The (100) face of AlBiO4 in Cmmm (9.7 Å thick film) was studied in vdW-DF3-opt2 (remark: doubtful: it includes the strain energy of another functional's geometry), where its specific surface energy equals 1.59 J/m².
The (110) face of NiBiO4 in I41md (7.1 Å thick film) was studied in MACE-MPA-0 (machine-learned potential), where its specific surface energy equals 0.53 J/m².
Within DFT-r2SCAN, the (110) surface of TiVFeCo in F-43m (6.1 Å film) (remark: doubtful) is found to have a specific surface energy of 2.35 J/m².
The (100) surface of Ca2Sc2Sb2P in I4/mmm (9.7 Å film) was studied in DFT-HSE06 (remark: doubtful: it includes the strain energy of another functional's geometry), where its specific surface energy equals 0.60 J/m².
The (10-10) face of MnCoGe in P63/mmc (10.4 Å thick film) was studied in PET-OMat-S (machine-learned potential), where its specific surface energy equals 1.78 J/m².
Within HSEsol, the (110) face of Ti3W2Zn in P4/mmm (9.0 Å thick film) (remark: doubtful: it includes the strain energy of another functional's geometry) is found to have a specific surface energy of 2.61 J/m².
The (100) face of Pd3In2As in Cmc21 (11.6 Å thick film) was studied in BEEF-vdW (remark: doubtful: it includes the strain energy of another functional's geometry), where its specific surface energy equals 0.89 J/m².
The (010) surface of InGeTe3 in P21/m (8.5 Å film) was studied in r2SCAN+D3(BJ)+SOC (remark: doubtful: it includes the strain energy of another functional's geometry), where its specific surface energy equals 0.37 J/m².
The (100) face of Cs2CaCl2I2 in I4/mmm (13.5 Å thick film) was studied in DFT (LDA) (remark: doubtful: it includes the strain energy of another functional's geometry), where its specific surface energy equals 0.25 J/m².
The (110) face of SrPdTe in I41md (9.4 Å thick film) was studied in PET-OMAD-S (machine-learned potential), where its specific surface energy equals 0.57 J/m².
Within DFT-PBEsol, the (110) face of GaAlGe in F-43m (8.8 Å thick film) is found to have a specific surface energy of 0.75 J/m².
Within PET-OMAD-S (machine-learned potential), the (11-20) face of In3AlP4 in R-3m (7.6 Å thick film) is found to have a specific surface energy of 0.70 J/m².